Computed values

- Cl6 Cu2 Sn1 (R3), +3% biaxial strain in the (0001) plane: HSE06+D3(BJ) calculated smallest direct gap 2.389 eV, energy relative to the unstrained cell 7.859 meV/atom, mean in-plane stress, positive in tension 1.765 GPa